Calculations on CaSe$_{4}$Y$_{2}$ [I$\bar{4}$2d, tetragonal] with r2SCAN+rVV10 yield a theoretical band gap of 2.17 eV.
With HSE06, we obtain for Al$_{4}$F$_{30}$In$_{4}$MgNi [P$\bar{1}$, triclinic] a theoretical band gap of 3.72 eV.